When a (1 0 0)-oriented surface of platinum silicide (Pnma) (outer planes as cut: Si/Pt2/Si/Si at depths of 0.0/1.0/2.0/2.8 Å, axes: 5.7 × 3.6 × 6.0 Å) is calculated with rev-vdW-DF2 (remark: not checked against measurements), the WF is 5.2 eV. In the lab, PtSi (Pnma) shows a work function of 5.4 eV (300 K). When a triangle-shaped ruthenium nanoisland containing 15 atoms on the (0001) terrace of ruthenium metal (P63/mmc) (unreconstructed, one layer high on the crystal's own sites, 6×6 cell, bounded by B steps (triangular microfacets)) is calculated with GGA-PBEsol, the WF is 4.6 eV. We ran GGA-PBEsol on the (3 3 -1) surface of Cu (Fm-3m) (unreconstructed, vicinal to (110)) (remark: not checked against measurements) and found that its WF is 4.6 eV. When a (0 0 1)-oriented surface of molybdenum disilicide (I4/mmm) (outer planes as cut: Si/Mo/Si/Si at depths of 0.0/1.3/2.6/3.9 Å, axes: 3.2 × 3.2 × 7.9 Å) is calculated with optB88-vdW//rev-vdW-DF2 (remark: not checked against measurements), the WF is 4.7 eV. In the lab, MoSi2 (I4/mmm) shows a work function of 4.73 eV. When Ta(110) with Cu in a quarter of its top layer is calculated with r²SCAN+rVV10 (remark: the added element's arrangement is assumed), the WF is 4.5 eV. When a (2 1 0)-oriented surface of platinum dialuminide (Fm-3m) (outer planes as cut: Al2/Pt/Al2/Pt at depths of 0.0/0.7/1.3/2.0 Å) is calculated with optB88-vdW//rev-vdW-DF2 (remark: not checked against measurements), the WF is 4.4 eV. When a (10-10)-oriented surface of WAl5 (P6322) (outer planes as cut: Al4/Al3W/Al3W/Al4 at depths of 0.0/1.4/2.8/4.2 Å) is calculated with r²SCAN+rVV10//rev-vdW-DF2 (remark: not checked against measurements), the WF is 3.9 eV. We ran rev-vdW-DF2 on a (1 0 1)-oriented surface of dinickel silicide (Pnma) (outer planes as cut: Ni/Ni/Si/Ni at depths of 0.0/0.1/0.3/0.6 Å, axes: 5.0 × 3.7 × 7.0 Å) (remark: not checked against measurements) and found that its WF is 4.9 eV. As measured, Ni2Si (Pnma) has a work function of 4.79 eV (polycrystal). We ran r²SCAN+rVV10 on rescaled PBEsol geometries on the (3 -1 1) facet of ruthenium aluminide (Pm-3m) (unreconstructed, vicinal to Al-ended (100), lowest-energy edge termination in PBEsol at midway chemical potentials, whose least coordinated atom is Al with 6 neighbours, stoichiometric) (remark: not checked against measurements) and found that its WF is 4.2 eV. We ran r²SCAN+rVV10 on Ir(100) surface and found that its WF is 5.7 eV. We ran r²SCAN+rVV10//rev-vdW-DF2 on a (1 1 0)-oriented surface of CuAl (C2/m) (outer planes as cut: Al/Cu/Cu/Cu at depths of 0.0/0.2/0.6/1.0 Å, axes: 12.1 × 4.1 × 6.9 Å) (remark: not checked against measurements) and found that its WF is 4.5 eV. When the (10-11) surface of Ti5Si3 (P63/mcm) (outer planes as cut: Ti/Si/Ti2/Si at depths of 0.0/0.1/0.7/1.2 Å) is calculated with r²SCAN+rVV10//rev-vdW-DF2 (remark: not checked against measurements), the WF is 3.8 eV. In experiments on Ti5Si3 (P63/mcm), the work function is 3.71 eV. When a (1 3 2)-oriented surface of scandium trialuminide (L12 structure, unreconstructed, vicinal to (111), lowest-energy edge termination in PBEsol at midway chemical potentials, whose least coordinated atom is Sc with 6 neighbours, with 0.33 more Sc atoms per period than the crystal and its terraces would have) is calculated with r²SCAN+rVV10 on rescaled PBEsol geometries (remark: not checked against measurements), the WF is 3.6 eV. We ran r2SCAN meta-GGA on a (0 1 0)-oriented surface of nickel monosilicide (Pnma) (MnP-type structure, axes b < a < c, 16.7 Å slab, relaxed in the 1×1 cell, cut between atomic planes 1.67 Å apart, with Ni and Si outermost on both sides) and found that its WF is 4.9 eV. Measurements on NiSi (Pnma) find a work function of 4.82 eV. When a (0 1 0)-oriented surface of zirconium disilicide (Cmcm) (outer planes as cut: Si/Si/Zr/Si2 at depths of 0.0/1.6/2.3/4.5 Å, axes: 3.7 × 14.8 × 3.7 Å) is calculated with optB88-vdW//rev-vdW-DF2 (remark: not checked against measurements), the WF is 5.3 eV. Measurements on ZrSi2 (Cmcm) find a work function of 3.95 eV. When a (1 1 0)-oriented surface of pentamolybdenum trisilicide (I4/mcm) (outer planes as cut: Si/Mo2/Si2/Mo2 at depths of 0.0/0.1/1.1/2.1 Å, axes: 9.7 × 9.7 × 4.9 Å) is calculated with r²SCAN+rVV10//rev-vdW-DF2 (remark: not checked against measurements), the WF is 4.6 eV.